Computed values

ωB97M-V/C-PCM//B3LYP-D4 gives NH3-assisted hydrolysis of the Si–O bond in the SiO2 cluster model Si(OH)F2-OSi(OH)3 in aqueous solution (3 additional explicit water molecules, 1 M etchant, associative mechanism) (remark: this method missed its lab check; the change with temperature is unreliable) a common logarithm of the transition-state theory (TST) rate per bond per second in 1 molar etchant at 80 °C of 4.8.
PBE0-D3(BJ)/SMD//B3LYP-D4 gives the aqueous oxidation of the Ge-Ge bond of Ge(OGeH3)(GeH3)2-GeH3 (a cluster model of germanium under its native oxide) by peracetic acid (3 additional explicit water molecules, 1 M etchant, stepwise oxidation) (remark: this method missed its lab check; the change with temperature is unreliable; ωB97M-V's barriers for Ge and SiGe are far above those from measured etch rates) a common logarithm of the transition-state theory (TST) rate per bond per second in 1 molar etchant at 80 °C of -2.5.
r2SCAN-D4/SMD//B3LYP-D4 gives aqueous-phase scission of the tungsten–oxygen bond in WO2(OH)-OWO2OH (a molecular model for WO3) by HF (3 additional explicit water molecules, 1 M etchant, pathway in which the metal first binds the incoming group) (remark: this method missed its lab check; the change with temperature is unreliable; the metal has fewer neighbors than in many solids, so may react far more easily than its film; the metal may hold too few waters; ωB97M-V's barriers on metals are below measured ones; forms with a further bridge, which can be much lower, were left out) a common logarithm of the transition-state theory (TST) rate per bond per second in 1 molar etchant at 80 °C of 6.0.
ωB97M-V/C-PCM//B3LYP-D4 gives the reaction Si(SiH3)F2-SiH3 + H2O (Si-Si cleavage, aqueous, Si cluster model) (in neat water with 4 additional explicit waters, associative route) (remark: this method missed its lab check; the change with temperature is unreliable) a log₁₀(k_TST/s⁻¹) per bond (pure H₂O, 80 °C) of -1.6 and a log₁₀(k_TST/s⁻¹) per bond (pure H₂O, 160 °C) of -0.7.
ωB97M-V/C-PCM//B3LYP-D4 gives the aqueous cleavage of the Si-H bond of SiH2(NH2)-H (a cluster model of hydrogen-rich nitride or polysilazane) by F⁻ (3 additional explicit water molecules, 1 M etchant, associative mechanism) (remark: this method missed its lab check; the change with temperature is unreliable) a common logarithm of the transition-state theory (TST) rate per bond per second in 1 molar etchant at 80 °C of 2.1.
LC-ωPBE-D3(BJ)/SMD//B3LYP-D4 gives aqueous-phase scission of the silicon–oxygen bond in Si(OH)F2-OSiH3 (a molecular model for SiO2) by HF (6 additional explicit water molecules, 1 M etchant, associative mechanism) (remark: this method missed its lab check; the change with temperature is unreliable) a common logarithm of the transition-state theory (TST) rate per bond per second in 1 molar etchant at 80 °C of 4.6.
ωB97M-V/C-PCM//B3LYP-D4 predicts that the aqueous cleavage of the Si-N bond of Si(NH2)2(OH)-NHSiH3 (a cluster model of silicon nitride) by HF (4 further explicit waters, etchant at 1 mol/L, associative path) (remark: this method missed its lab check; the change with temperature is unreliable; probably overstates the barrier, as another protonated group would leave first; ωB97M-V's Si-N barriers are far below those from measured etch rates) has a common logarithm of the transition-state theory (TST) rate per bond per second in 1 molar etchant at 80 °C of 4.2.
ωB97M-V/C-PCM//B3LYP-D4 predicts that NH3-assisted hydrolysis of the Ge–Si bond in the SiGe cluster model Ge(OH)3-SiH3 in aqueous solution (3 additional explicit water molecules, 1 M etchant, associative mechanism) (remark: this method missed its lab check; the change with temperature is unreliable; ωB97M-V's barriers for Ge and SiGe are far above those from measured etch rates) has a common logarithm of the transition-state theory (TST) rate per bond per second in 1 molar etchant at 80 °C of -6.3.
LC-ωPBE-D3(BJ)/SMD//B3LYP-D4 gives Ge–Ge bond breaking in GeH2(OH)–GeH3 by neutral HF accompanied by H3O⁺ in aqueous medium, a molecular model of germanium (explicit solvation by 3 extra waters, 1 molar etchant in preassociated form, direct channel, not via an adduct) (remark: this method missed its lab check; the change with temperature is unreliable; ωB97M-V's barriers for Ge and SiGe are far above those from measured etch rates) a log10 of the per-bond transition state theory rate in s⁻¹ at 80 °C with 1 M preformed etchant complex of -13.7.
LC-ωPBE-D3(BJ)/SMD//B3LYP-D4 gives the aqueous cleavage of the Si-H bond of SiH(SiH3)2-H (a cluster model of silicon) by F⁻ (no further explicit waters, etchant at 1 mol/L, associative path) (remark: this method missed its lab check; the change with temperature is unreliable; rough, as its top isn't a saddle; with so few waters the barrier may be far off) a common logarithm of the transition-state theory (TST) rate per bond per second in 1 molar etchant at 80 °C of -0.1.
PBE0-D3(BJ)/SMD//B3LYP-D4 gives the Ge-Ge bond-breaking attack of NH2O⁻(aq) on the Ge(GeH3)3-GeH3 cluster model of germanium (with 3 extra water molecules treated explicitly, 1 mol L⁻¹ etchant, direct pathway involving no adduct) (remark: this method missed its lab check; the change with temperature is unreliable; ωB97M-V's barriers for Ge and SiGe are far above those from measured etch rates) a common logarithm of the transition-state theory (TST) rate per bond per second in 1 molar etchant at 80 °C of -8.5.
r2SCAN-D4/SMD//B3LYP-D4 gives the Ge-H bond cleavage of cluster Ge(SiH3)3-H (SiGe model) by HF(aq) with H3O⁺(aq) (explicit solvation by 3 extra waters, 1 molar etchant in preassociated form, direct channel, not via an adduct) (remark: this method missed its lab check; the change with temperature is unreliable; ωB97M-V's barriers for Ge and SiGe are far above those from measured etch rates) a log10 of the per-bond transition state theory rate in s⁻¹ at 80 °C with 1 M preformed etchant complex of -7.9.
PBE0-D3(BJ)/SMD//B3LYP-D4 gives the aqueous cleavage of the Si-O bond of Si(C(CH3)3)(CH3)2-OSiH3 (a cluster model of a silylated oxide or low-k film) by acid hydrolysis with H3O⁺ (3 further explicit waters, etchant at 1 mol/L, direct path with no adduct) (remark: this method missed its lab check; the change with temperature is unreliable; probably too high, as the hydronium must stay beside the bond) a common logarithm of the transition-state theory (TST) rate per bond per second in 1 molar etchant at 80 °C of -5.9 and a common logarithm of the transition-state theory (TST) rate per bond per second in 1 molar etchant at 160 °C of -4.1.
PBE0-D3(BJ)/SMD//B3LYP-D4 predicts that the H3PO4-facilitated reaction of water with SiH(OH)2-SiH3 (a silicon cluster model) that breaks the Si–Si bond in aqueous solution (with 3 extra water molecules treated explicitly, 1 mol L⁻¹ etchant, direct pathway involving no adduct) (remark: this method missed its lab check; the change with temperature is unreliable) has a common logarithm of the transition-state theory (TST) rate per bond per second in 1 molar etchant at 80 °C of -3.1 and a common logarithm of the transition-state theory (TST) rate per bond per second in 1 molar etchant at 160 °C of -2.0.
r2SCAN-D4/SMD//B3LYP-D4 gives the aqueous cleavage of the Si-B bond of SiH2(OH)-BH3⁻ (a cluster model of boron-doped silicon) by HF with H3O⁺ (3 further explicit waters, etchant at 1 mol/L, its parts already together, direct path with no adduct) (remark: this method missed its lab check; the change with temperature is unreliable) a log10 of the per-bond transition state theory rate in s⁻¹ at 80 °C with 1 M preformed etchant complex of 4.0.
LC-ωPBE-D3(BJ)/SMD//B3LYP-D4 predicts that the aqueous reaction Si(OH)3-NH2 + F⁻ (Si–N cleavage, SiN_x cluster model) (6 additional explicit water molecules, 1 M etchant, associative mechanism) (remark: this method missed its lab check; the change with temperature is unreliable; ωB97M-V's Si-N barriers are far below those from measured etch rates) has a common logarithm of the transition-state theory (TST) rate per bond per second in 1 molar etchant at 80 °C of 5.6.
LC-ωPBE-D3(BJ)/SMD//B3LYP-D4 predicts that the aqueous oxidation of the Ge-Ge bond of GeH2(OH)-GeH3 (a cluster model of germanium) by H2O2 with NH3 (3 further explicit waters, etchant at 1 mol/L, its parts already together, one-step oxidation) (remark: this method missed its lab check; the change with temperature is unreliable; ωB97M-V's barriers for Ge and SiGe are far above those from measured etch rates) has a log10 of the per-bond transition state theory rate in s⁻¹ at 80 °C with 1 M preformed etchant complex of -9.3.
PBE0-D3(BJ)/SMD//B3LYP-D4 predicts that Sn–O bond cleavage in Sn(CH3)2(OH)-OSn(OH)2CH3 (tin-oxo photoresist cluster model) by HF in aqueous solution (3 additional explicit water molecules, 1 M etchant, pathway in which the metal first binds the incoming group) (remark: this method missed its lab check; the change with temperature is unreliable; the metal has fewer neighbors than in many solids, so may react far more easily than its film; the metal may hold too few waters; ωB97M-V's barriers on metals are below measured ones; forms with a further bridge, which can be much lower, were left out) has a common logarithm of the transition-state theory (TST) rate per bond per second in 1 molar etchant at 80 °C of 8.6.
r2SCAN-D4/SMD//B3LYP-D4 predicts that the aqueous oxidation of the Si-Si bond of SiH-Si at a corner of a ten-atom cage cut from silicon and capped with H, as on a (111) face (a cluster model of silicon) by peracetic acid with HF (nonconcerted oxidation, 3 additional explicit H₂O, 1 M preformed etchant complex) (remark: this method missed its lab check; the change with temperature is unreliable) has a log10 of the per-bond transition state theory rate in s⁻¹ at 80 °C with 1 M preformed etchant complex of -3.4.
PBE0-D3(BJ)/SMD//B3LYP-D4 predicts that the aqueous cleavage of the Ge-H bond of GeH3-H by F⁻ with NH4⁺ (3 further explicit waters, etchant at 1 mol/L, its parts already together, direct path with no adduct) (remark: this method missed its lab check; the change with temperature is unreliable; ωB97M-V's barriers for Ge and SiGe are far above those from measured etch rates) has a log10 of the per-bond transition state theory rate in s⁻¹ at 80 °C with 1 M preformed etchant complex of -9.1.
ωB97M-V/C-PCM//B3LYP-D4 gives WO2(OH)–OWO2OH + H2O (aqueous W–O cleavage, WO3 cluster model) (3 extra explicit H2O, pure water, hydrolysis reaction) (remark: this method missed its lab check; the change with temperature is unreliable; the metal has fewer neighbors than in many solids, so may react far more easily than its film; the metal may hold too few waters; ωB97M-V's barriers on metals are below measured ones; forms with a further bridge, which can be much lower, were left out) a log₁₀(k_TST/s⁻¹) per bond (pure H₂O, 80 °C) of 7.4 and a log₁₀(k_TST/s⁻¹) per bond (pure H₂O, 160 °C) of 8.2.
PBE0-D3(BJ)/SMD//B3LYP-D4 predicts that the aqueous cleavage of the Si-O bond of Si(CH3)2-O in the ring Si(CH3)2O(SiH2O)3 (a cluster model of a low-k organosilicate) by water (in neat water with 3 additional explicit waters, direct route without adduct formation) (remark: this method missed its lab check; the change with temperature is unreliable) has a log₁₀(k_TST/s⁻¹) per bond (pure H₂O, 80 °C) of -7.7 and a log₁₀(k_TST/s⁻¹) per bond (pure H₂O, 160 °C) of -5.8.
LC-ωPBE-D3(BJ)/SMD//B3LYP-D4 gives the breaking of the Si-Ge bond in a cluster model of SiGe, Si(OH)3-Ge(SiH3)3, on reaction with F⁻ in the aqueous phase (3 additional explicit water molecules, 1 M etchant, associative mechanism) (remark: this method missed its lab check; the change with temperature is unreliable; ωB97M-V's barriers for Ge and SiGe are far above those from measured etch rates) a common logarithm of the transition-state theory (TST) rate per bond per second in 1 molar etchant at 80 °C of 4.3.
r2SCAN-D4/SMD//B3LYP-D4 predicts that the aqueous cleavage of the Ge-Si bond of Ge(OH)-Si at a corner of a ten-atom cage cut from silicon and capped with H, as on a (111) face, with Si elsewhere (a cluster model of SiGe) by OH⁻ (3 further explicit waters, etchant at 1 mol/L, associative path) (remark: this method missed its lab check; the change with temperature is unreliable; ωB97M-V's barriers for Ge and SiGe are far above those from measured etch rates) has a common logarithm of the transition-state theory (TST) rate per bond per second in 1 molar etchant at 80 °C of -0.6.
PBE0-D3(BJ)/SMD//B3LYP-D4 gives Si(OH)2F–OSiH3 + H2O (aqueous Si–O cleavage, SiO2 cluster model) (in neat water with 2 additional explicit waters, associative route) (remark: this method missed its lab check; the change with temperature is unreliable) a log₁₀(k_TST/s⁻¹) per bond (pure H₂O, 80 °C) of 2.6 and a log₁₀(k_TST/s⁻¹) per bond (pure H₂O, 160 °C) of 2.7.
DLPNO-CCSD(T)/CBS//B3LYP-D4 plus ωB97M-V/SMD solvation predicts that GeH2(SiH3)–SiH3 + H2O (aqueous Ge–Si cleavage, SiGe cluster model) (no added explicit waters, c(etchant) = 1 mol dm⁻³, adduct-free direct pathway) (remark: this method missed its lab check; the change with temperature is unreliable; ωB97M-V's barriers for Ge and SiGe are far above those from measured etch rates) has a log₁₀(k_TST/s⁻¹) per bond (pure H₂O, 80 °C) of -21.8 and a log₁₀(k_TST/s⁻¹) per bond (pure H₂O, 160 °C) of -16.1.
PBE0-D3(BJ)/SMD//B3LYP-D4 gives H3PO4-assisted hydrolysis of the Si–O bond in the SiGe cluster model SiH2(GeH3)-OH in aqueous solution (3 additional explicit water molecules, 1 M etchant, associative mechanism) (remark: this method missed its lab check; the change with temperature is unreliable) a common logarithm of the transition-state theory (TST) rate per bond per second in 1 molar etchant at 80 °C of 2.7 and a common logarithm of the transition-state theory (TST) rate per bond per second in 1 molar etchant at 160 °C of 2.9.
r2SCAN-D4/SMD//B3LYP-D4 predicts that rupture of the Hf-O bond in Hf(OH)3-OZr(OH)3, a doped or mixed HfO2 cluster model, by H3PO4 (aq) (3 additional explicit water molecules, 1 M etchant, pathway in which the metal first binds the incoming group) (remark: this method missed its lab check; the change with temperature is unreliable; the metal has fewer neighbors than in many solids, so may react far more easily than its film; the metal may hold too few waters; ωB97M-V's barriers on metals are below measured ones; forms with a further bridge, which can be much lower, were left out) has a common logarithm of the transition-state theory (TST) rate per bond per second in 1 molar etchant at 80 °C of 4.6 and a common logarithm of the transition-state theory (TST) rate per bond per second in 1 molar etchant at 160 °C of 6.1.
LC-ωPBE-D3(BJ)/SMD//B3LYP-D4 gives the Mo–O bond-breaking step in the wet etching of MoO3 (modeled by the MoO2(OH)-OMoO2OH cluster) by aqueous HO2⁻ with retention of the etchant's O–O bond (3 additional explicit water molecules, 1 M etchant, pathway in which the metal first binds the incoming group) (remark: this method missed its lab check; the change with temperature is unreliable; the metal has fewer neighbors than in many solids, so may react far more easily than its film; the metal may hold too few waters; ωB97M-V's barriers on metals are below measured ones; forms with a further bridge, which can be much lower, were left out) a common logarithm of the transition-state theory (TST) rate per bond per second in 1 molar etchant at 80 °C of 4.7.
DLPNO-CCSD(T)/CBS//B3LYP-D4 plus ωB97M-V/SMD solvation gives the aqueous cleavage of the Si-N bond of Si(OH)3-NHSiH3 (a cluster model of silicon nitride) by OH⁻ (1 further explicit water, etchant at 1 mol/L, associative path) (remark: this method missed its lab check; the change with temperature is unreliable; with so few waters the barrier may be far off; ωB97M-V's Si-N barriers are far below those from measured etch rates) a common logarithm of the transition-state theory (TST) rate per bond per second in 1 molar etchant at 80 °C of 4.5.
r2SCAN-D4/SMD//B3LYP-D4 predicts that the aqueous cleavage of the Si-O bond of Si(OH)2F-OSi(OH)3 (a cluster model of SiO2) by H2F3⁻ (3 further explicit waters, etchant at 1 mol/L, associative path) (remark: this method missed its lab check; the change with temperature is unreliable) has a common logarithm of the transition-state theory (TST) rate per bond per second in 1 molar etchant at 80 °C of 8.0.
r2SCAN-D4/SMD//B3LYP-D4 predicts that the cluster-model (Si10, H-capped, (100)-like) edge SiH2-Si bond under oxidation by H2O2 with F⁻ in aqueous solution (nonconcerted oxidation, 3 additional explicit H₂O, 1 M preformed etchant complex) (remark: this method missed its lab check; the change with temperature is unreliable) has a log10 of the per-bond transition state theory rate in s⁻¹ at 80 °C with 1 M preformed etchant complex of 2.0.